compound & symmetry & case & method & result & experimental value \\
\hline
B$_7$C$_2$N$_7$ & Cm, #8 & - & r²SCAN & volume 9 Å³ per atom & - \\
KGdRu$_3$GeSi$_2$ & P4/nmm, #129 & (001)-oriented surface & r²SCAN & surface energy 0.1 J/m² & - \\
Fe$_{10}$Al & I4/mmm, #139 & - & r²SCAN & density 7.42 g/cm³; energy above competing phases 29 meV/atom; cohesive energy 4.61 eV/atom; states at Fermi level 0.58 per eV per atom & - \\
In$_2$GeTe$_6$ & C2/c, #15 & - & r2SCAN+rVV10 & magnetic moment 0.0 μB per atom & - \\
Pd$_5$Cd & Cmmm, #65 & - & r²SCAN & bulk modulus 164 GPa & - \\
NiCuZn$_2$ & Fm-3m, #225 & - & r²SCAN & shear modulus 40 GPa; Young's modulus 110 GPa & - \\
Ba$_2$SrFe$_2$O$_6$ & I4/mmm, #139 & - & r2SCAN+U & shear modulus 53 GPa; Young's modulus 138 GPa & - \\
RhPdAl$_2$ & R-3m, #166 & - & r²SCAN & magnetic moment 0.0 μB per atom & - \\
In2SeS2 & P-3m1 & - & r²SCAN & density 4.68 g/cm³; energy above competing phases 28 meV/atom; cohesive energy 3.36 eV/atom & - \\
(As$_4$S$_5$)(S$_8$)$_3$ & P1, #1 & - & HSE06 & calculated least direct gap 3.08 eV & - \\
ZnHf6N3 & P21/m & (30-2) surface & r²SCAN & surface energy 1.9 J/m² & - \\
Ba3SiO4 & I4/mcm & (301) surface & r²SCAN & work function 2.2 eV & - \\
Sc$_3$CNCl$_2$ & R3m, #160 & - & r2SCAN+rVV10 & bulk modulus 64 GPa & - \\
lithium bismuthate (LiBiO$_3$) & Pccn, #56 & - & HSE06 & calculated least direct gap 1.70 eV; calculated band gap with spin-orbit coupling 1.74 eV; density 7.53 g/cm³; energy above competing phases 21 meV/atom & optical gap = 1.7 eV (diffuse reflectance) \\
Sr3SiC2O4 & Pnma & - & r²SCAN & density 3.49 g/cm³; energy above competing phases 145 meV/atom; cohesive energy 5.89 eV/atom & - \\
IrSnGe$_3$ & P3$_1$21, #152 & - & r²SCAN & magnetic moment 0.0 μB per atom & - \\